Calculated properties

crystal; space group; system; functional; formation enthalpy [eV]
HfMoN6Ti4; C2/m; neutral O in an interstitial position, 36-atom supercell, referenced to the pure elements; r2SCAN; 0.7